Simulation summary

According to G0W0@r2SCAN (with r2SCAN's spin-orbit coupling added), NaPbF3 (R3c) has a calculated minimum direct band gap (G0W0+SOC) of 7.08 eV and a calculated G0W0+SOC direct–fundamental gap difference of 0.04 eV.
At the G0W0@r2SCAN (with r2SCAN's spin-orbit coupling added) level, YAlO3 (R-3c) shows a calculated minimum direct band gap (G0W0+SOC) of 7.76 eV and a calculated G0W0+SOC direct–fundamental gap difference of 0.04 eV.